Calculated properties

B2 YZn (Pm-3m), -3% strain applied along the [001] axis
functional: PBEsol
in-plane ρ0 × λ (⊥ c): 10.85 10⁻¹⁶ Ω m²
ρ0 × λ (∥ c): 13.45 10⁻¹⁶ Ω m²
total energy per atom referenced to zero strain: 2.979 meV atom⁻¹
σ_uniaxial (tensile > 0): -1.563 GPa